Simulation summary

r2SCANh gives Sm8Si4O14Te5Se in I4_1/amd, No. 141 (remark: 4f levels left out) a calculated band gap of 2.74 eV.
r2SCAN+rVV10 predicts that PdNaCsP2 in Cmcm, No. 63 has a calculated band gap of 1.05 eV.
HSE06 gives Cu2Ga4Te7 in C2 a calculated band gap of 1.41 eV. When Cu2Ga4Te7 (sphalerite, F-43m) is measured, the optical gap is 1.04 eV (300 K, absorption).
GW (G0W0 from HSE06) predicts that ZnGeAs2 in P-4m2, No. 115 (start: HSE06) has a calculated band gap of 0.32 eV. Measurements on ZnGeAs2 (chalcopyrite, I-42d) find a band gap of 1.15 eV (at Γ).
r2SCAN predicts that W3LiO8 in P-1, No. 2 has a calculated band gap of 0.07 eV.
r2SCANh gives Fe4O5 in Cmcm, No. 63 a calculated band gap of 0.00 eV.
HSE06 gives NiCs2Te2 in Pbam, No. 55 a calculated band gap of 1.86 eV.
HSE06 predicts that In4ZnLi2Se4S2 in P-3m1, No. 164 has a calculated band gap of 1.62 eV.
r2SCAN+rVV10 gives GaAs5 in Pna2_1, No. 33 a calculated band gap of 0.55 eV.
PBEsol gives Bi2Ba in Cmcm, No. 63 a calculated band gap of 0.00 eV.
HSE06 predicts that TlRbS2 in R-3m, No. 166 has a calculated band gap of 1.65 eV.
HSE06+D3 predicts that GaCuSi2P4 in I-42m, No. 121 has a calculated band gap of 1.18 eV.